{"formula": "Ca3CrN3", "sg": "Cmcm", "xc": "r²SCAN", "mean Ca Bader volume [Å³]": 13.0, "mean Cr Bader volume [Å³]": 15.9, "mean N Bader volume [Å³]": 17.7}
{"formula": "Pt2IrSc", "sg": "No. 123", "xc": "r²SCAN", "mean Sc Bader volume [Å³]": 8.9, "mean Ir Bader volume [Å³]": 17.7, "mean Pt Bader volume [Å³]": 17.6}